Computed values

Within WC, Si substituting for As (site 2 of 3) in W2As3 (C2/m) (16.7% Si) is found to have a density of states within about 0.4 eV of the Fermi level of 0.422 states/eV per atom.
A neutral As-on-Zr antisite (As_Zr) in TiP-type zirconium monoarsenide (32 atoms per supercell) was studied in r²SCAN, where its density of states within about 0.4 eV of the Fermi level equals 0.359 states/eV per atom.
Within LDA, Ti3Co3Ge2Si (P3) is found to have a density of states within about 0.4 eV of the Fermi level of 0.778 states/eV per atom.
Within GGA-PBE, In substituting for Cd in CdPt3 (Pm-3m) (1 in 8) is found to have a density of states within about 0.4 eV of the Fermi level of 0.800 states/eV per atom.
SnGe5Si2 (P3m1) was studied in r²SCAN, where its density of states within about 0.4 eV of the Fermi level equals 0.070 states/eV per atom.
Within LAK, LaCeB4C4 (P4/m) (remark: doubtful: the cells may be in different spin or electronic states, so their differences needn't come from the stated change) is found to have a density of states within about 0.4 eV of the Fermi level of 0.527 states/eV per atom.
Pd on the Co site (Pd_Co) in Mo3CoB3 (Cmcm) (1 out of 6) was studied in LDA, where its density of states within about 0.4 eV of the Fermi level equals 0.456 states/eV per atom.
Within GGA-PBEsol, RuCuAl4 (P4/mmm) is found to have a density of states within about 0.4 eV of the Fermi level of 0.371 states/eV per atom.
Ge on the C site (Ge_C) (next to 6 Ti) in Ti3NbAl2C2 (P3m1) (doped with 25% germanium) was studied in GGA-PBEsol, where its density of states within about 0.4 eV of the Fermi level equals 0.507 states/eV per atom.
Within rev-vdW-DF2, a neutral Ta monovacancy (V_Ta) in ordered Ta0.25Nb0.75N (Pmm2) (32 atoms per supercell) is found to have a density of states within about 0.4 eV of the Fermi level of 0.261 states/eV per atom.
Within vdW-DF, a neutral La interstitial in La2MnSb4 (P-4m2) (28-atom cell) is found to have a density of states within about 0.4 eV of the Fermi level of 0.425 states/eV per atom, a net spin moment of the cell of 0.002 μB and a largest spin moment on one atom of 3.957 μB.
Within GGA-PBE, In on the Al site (In_Al) in Zr2AlN MAX phase (1 out of 8) is found to have a density of states within about 0.4 eV of the Fermi level of 0.384 states/eV per atom.
A neutral Hf monovacancy (V_Hf) in a sheet of HfTaS2Te2 (36 atoms per supercell) was studied in GGA-PBE, where its density of states within about 0.4 eV of the Fermi level equals 0.420 states/eV per atom.
Zn on the Pt site (Zn_Pt) in PtPdSi2 (Pmc21) (doped with 25% zinc) was studied in PBEsol+SOC, where its density of states within about 0.4 eV of the Fermi level equals 0.296 states/eV per atom.
Ga on the Al site (Ga_Al) (5-fold site) in BaAl4 (I4/mmm) (doped at 1 in 20, biaxially strained by +1.5% in the (001) plane) was studied in GGA-PBE, where its density of states within about 0.4 eV of the Fermi level equals 0.287 states/eV per atom.
TiTaNbC3 (I4mm) was studied in LDA, where its density of states within about 0.4 eV of the Fermi level equals 0.332 states/eV per atom.
Within WC, O on the N site (O_N) in HfWN2 (P-6m2) (1 out of 18) is found to have a density of states within about 0.4 eV of the Fermi level of 0.406 states/eV per atom.
RhNiAs (P4/nmm) was studied in LDA, where its density of states within about 0.4 eV of the Fermi level equals 0.249 states/eV per atom.
Within r2SCAN+D3(BJ), Mo3NbS8 (P-6m2) is found to have a density of states within about 0.4 eV of the Fermi level of 0.183 states/eV per atom.
Within GGA-PBE, Ta on the Mo site (Ta_Mo) in TiMoSi (Ima2) (doped with 12.5% tantalum) is found to have a density of states within about 0.4 eV of the Fermi level of 0.764 states/eV per atom.
Within GGA-PBE, In on the Nb site (In_Nb) in ordered Nb0.25Ta0.75O2 (P4/mmm) (1 out of 4) is found to have a density of states within about 0.4 eV of the Fermi level of 0.369 states/eV per atom.
Within LDA, alpha-titanium trichloride is found to have a density of states within about 0.4 eV of the Fermi level of 0.654 states/eV per atom, a spin polarisation near the Fermi level of 78.39 % and a largest spin moment on one atom of 0.845 μB.
Within GGA-PBE, a neutral Co monovacancy (V_Co) (site 2 of 2) in Co3NiSi8 (Cmmm) (24 atoms per supercell) is found to have a density of states within about 0.4 eV of the Fermi level of 0.281 states/eV per atom.
Within optB88-vdW, TaWS3Se (P3m1) is found to have a density of states within about 0.4 eV of the Fermi level of 0.345 states/eV per atom.